DFT results

Compound	Functional	Remark	Result
Al0.25Ga0.75N/In0.1875Ga0.8125N interface grown on ZnO(0001)	HSE06 + spin-orbit coupling	-	conduction band offset E_c(In0.1875Ga0.8125N) − E_c(Al0.25Ga0.75N) -0.736 eV; calculated band gap of Al0.25Ga0.75N 3.45 eV
In0.5Ga0.5As/AlAs0.5625Sb0.4375 on InP(001)	HSE06 + spin-orbit coupling	-	conduction band offset E_c(AlAs0.5625Sb0.4375) − E_c(In0.5Ga0.5As) 0.801 eV; valence band offset E_v(In0.5Ga0.5As) − E_v(AlAs0.5625Sb0.4375) 0.100 eV; calculated band gap of In0.5Ga0.5As 0.652 eV; calculated band gap of AlAs0.5625Sb0.4375 1.55 eV
In0.8125Ga0.1875As/Al0.625Ga0.375As0.375Sb0.625 interface grown on In0.75Al0.25As(001)	HSE06 + spin-orbit coupling	-	conduction band offset E_c(Al0.625Ga0.375As0.375Sb0.625) − E_c(In0.8125Ga0.1875As) 1.18 eV; valence band offset E_v(In0.8125Ga0.1875As) − E_v(Al0.625Ga0.375As0.375Sb0.625) -0.155 eV; calculated band gap of In0.8125Ga0.1875As 0.406 eV; calculated band gap of Al0.625Ga0.375As0.375Sb0.625 1.43 eV
In0.25Ga0.75As0.3125P0.6875/In0.4375Al0.5625P on GaAs(001)	HSE06 + spin-orbit coupling	-	conduction band offset E_c(In0.4375Al0.5625P) − E_c(In0.25Ga0.75As0.3125P0.6875) -0.0661 eV; valence band offset E_v(In0.25Ga0.75As0.3125P0.6875) − E_v(In0.4375Al0.5625P) 0.535 eV; calculated band gap of In0.25Ga0.75As0.3125P0.6875 1.71 eV; calculated band gap of In0.4375Al0.5625P 2.18 eV
Zn0.75Mg0.25Se/In0.3125Al0.6875P on GaAs0.6875P0.3125(110)	HSE06 + spin-orbit coupling	this method failed a lab check: barrier for electrons	conduction band offset E_c(In0.3125Al0.6875P) − E_c(Zn0.75Mg0.25Se) -0.0702 eV
PbTiO3/CaHfO3 interface grown on Ba0.5Pb0.5TiO3(001)	a dielectric-dependent hybrid + spin-orbit coupling	this method failed a lab check: barrier for electrons	conduction band offset E_c(CaHfO3) − E_c(PbTiO3) 2.85 eV
In0.25Ga0.75N/In0.0625Al0.9375N interface grown on In0.08Ga0.92N(0001)	HSE06 + spin-orbit coupling	-	conduction band offset E_c(In0.0625Al0.9375N) − E_c(In0.25Ga0.75N) 1.60 eV; calculated band gap of In0.25Ga0.75N 2.30 eV; calculated band gap of In0.0625Al0.9375N 4.55 eV
In0.125Al0.5625Ga0.3125N/Al0.5625Ga0.4375N interface grown on GaN(0001)	HSE06 + spin-orbit coupling	-	conduction band offset E_c(Al0.5625Ga0.4375N) − E_c(In0.125Al0.5625Ga0.3125N) 0.410 eV; calculated band gap of In0.125Al0.5625Ga0.3125N 3.78 eV; calculated band gap of Al0.5625Ga0.4375N 4.22 eV
Zn0.6875Cd0.3125Se/Zn0.5625Mg0.4375Se interface grown on Zn0.75Cd0.25Se(001)	HSE06 + spin-orbit coupling	-	conduction band offset E_c(Zn0.5625Mg0.4375Se) − E_c(Zn0.6875Cd0.3125Se) 0.444 eV; valence band offset E_v(Zn0.6875Cd0.3125Se) − E_v(Zn0.5625Mg0.4375Se) 0.415 eV; calculated band gap of Zn0.6875Cd0.3125Se 1.91 eV; calculated band gap of Zn0.5625Mg0.4375Se 2.77 eV
Si0.25Ge0.6875Sn0.0625/Si0.8125Ge0.1875 interface grown on Si0.75Ge0.25(001)	HSE06 + spin-orbit coupling	-	conduction band offset E_c(Si0.8125Ge0.1875) − E_c(Si0.25Ge0.6875Sn0.0625) -0.235 eV; valence band offset E_v(Si0.25Ge0.6875Sn0.0625) − E_v(Si0.8125Ge0.1875) 0.732 eV; calculated band gap of Si0.25Ge0.6875Sn0.0625 0.510 eV; calculated band gap of Si0.8125Ge0.1875 1.01 eV
Mg0.125Zn0.875O/Cd0.1875Zn0.8125O interface grown on Cd0.25Zn0.75O(0001)	HSE06 + spin-orbit coupling	-	conduction band offset E_c(Cd0.1875Zn0.8125O) − E_c(Mg0.125Zn0.875O) -0.553 eV; calculated band gap of Mg0.125Zn0.875O 2.75 eV; calculated band gap of Cd0.1875Zn0.8125O 1.97 eV
GaAs0.8125P0.1875/Al0.125Ga0.875As on GaAs(001)	HSE06 + spin-orbit coupling	-	conduction band offset E_c(Al0.125Ga0.875As) − E_c(GaAs0.8125P0.1875) -0.0371 eV; valence band offset E_v(GaAs0.8125P0.1875) − E_v(Al0.125Ga0.875As) 0.0168 eV; calculated band gap of GaAs0.8125P0.1875 1.46 eV; calculated band gap of Al0.125Ga0.875As 1.44 eV
Ge/Si0.6875Ge0.3125 on Si0.375Ge0.625(110)	HSE06 + spin-orbit coupling	-	conduction band offset E_c(Si0.6875Ge0.3125) − E_c(Ge) -0.231 eV; valence band offset E_v(Ge) − E_v(Si0.6875Ge0.3125) 0.593 eV; calculated band gap of Ge 0.602 eV; calculated band gap of Si0.6875Ge0.3125 0.964 eV
Mg0.125Zn0.875O/Cd0.1875Zn0.8125O interface grown on Mg0.1875Zn0.8125O(10−10)	HSE06 + spin-orbit coupling	-	conduction band offset E_c(Cd0.1875Zn0.8125O) − E_c(Mg0.125Zn0.875O) -0.582 eV; calculated band gap of Mg0.125Zn0.875O 2.74 eV; calculated band gap of Cd0.1875Zn0.8125O 1.95 eV
In0.25Ga0.75As/In0.375Al0.625As interface grown on In0.25Ga0.75As(001)	HSE06 + spin-orbit coupling	-	conduction band offset E_c(In0.375Al0.625As) − E_c(In0.25Ga0.75As) 0.583 eV; valence band offset E_v(In0.25Ga0.75As) − E_v(In0.375Al0.625As) 0.292 eV; calculated band gap of In0.25Ga0.75As 0.883 eV; calculated band gap of In0.375Al0.625As 1.76 eV
In0.1875Ga0.8125As0.0625Sb0.9375/AlAs0.375Sb0.625 interface grown on GaSb(001)	HSE06 + spin-orbit coupling	-	conduction band offset E_c(AlAs0.375Sb0.625) − E_c(In0.1875Ga0.8125As0.0625Sb0.9375) 0.356 eV; valence band offset E_v(In0.1875Ga0.8125As0.0625Sb0.9375) − E_v(AlAs0.375Sb0.625) 0.590 eV; calculated band gap of In0.1875Ga0.8125As0.0625Sb0.9375 0.380 eV; calculated band gap of AlAs0.375Sb0.625 1.33 eV